formula & space group & system & theory & result \\
\hline
η-Hf$_{3}$N$_{2}$ & - & W atom occupying a Hf lattice site (3-fold site), 1 in 21 & optB88-vdW & DOS near E$_{F}$ (about ±0.4 eV) 0.341 states/eV per atom \\
hexagonal Al$_{3}$Ni$_{2}$PdY$_{3}$ & No. 174 & - & DFT (PBE) & DOS near E$_{F}$ (about ±0.4 eV) 0.711 states/eV per atom; YPdAl–YNiAl mixing energy (P$\bar{6}$2m endmembers as reference) -7.032 meV atom⁻¹ \\